DFT results

- W<sub>3</sub>AsTe<sub>5</sub> [C2/m]: HSE06 theoretical energy band gap 0.00 eV
- AuCuCs<sub>2</sub>S<sub>2</sub> [C2/m]: HSE06 theoretical smallest valence-to-conduction band separation at the same k-point 2.92 eV